DFT results

RPBE-D3//r²SCAN+rVV10 predicts that H2S adsorbed on Si(100)-(2×1) with one OH and one H per dimer, all OH on the same side of the row (molecular adsorbate, areal density 0.85 nm⁻²) (remark: not checked against measurements) has a ΔE_ads (negative means binding) of -0.39 eV.
RPA@PBEsol//r²SCAN+rVV10 gives aniline adsorbed on bare α-quartz SiO2(0001), closed by siloxane bridges (coverage 0.70 per nm², intact) (remark: not checked against measurements) a ΔE_ads (negative means binding) of -0.37 eV.
r²SCAN+rVV10 gives Ta(NtBu)(NEt2)3 adsorbed on bare monoclinic HfO2(-111) (molecular adsorbate, areal density 0.57 nm⁻²) (remark: not checked against measurements) a ΔE_ads (negative means binding) of -2.84 eV.
r²SCAN+rVV10 predicts that acetone adsorbed on amorphous Al2O3 with 7.2 OH per nm² (coverage 0.90 per nm², intact) (remark: not checked against measurements; one small patch, and a learned potential made the glass; the surface is metastable, as it has a lower form) has a ΔE_ads (negative means binding) of -1.17 eV.